PBEsol on HSE06 geometries run on gallium nitride GaN, (Sc_Ga–Va_Ga) defect complex, charge -2, spin 1/2, about C1 symmetry, nucleus: Ga with 4 N at 1.95 Å, 3.49 Å from the atom with the most spin (remark: the isotropic part lacks core polarization) finished: isotropic ⁶⁹Ga hyperfine coupling a = -9.05 MHz, axial ⁶⁹Ga hyperfine coupling b (A∥ = a + 2b) = 0.41 MHz